Computed values

Calculations on Pt3Cu2Ga(001) (space group C2/m, no. 12) with r2SCAN yield a work function Φ of 5.32 eV.
Calculations on a (0001) slab of Lu (lutecium) (space group P63/mmc, no. 194) with PBE yield a work function Φ of 3.41 eV. Measurements on Lu (hcp, P63/mmc) find a work function of 3.3 eV.
With r2SCAN, we obtain for the (100) surface of TiB (space group Pnma) a work function Φ of 2.80 eV.
With r2SCAN+rVV10, we obtain for BaPdAs(10-11) (space group P63/mmc, no. 194) a work function Φ of 3.05 eV.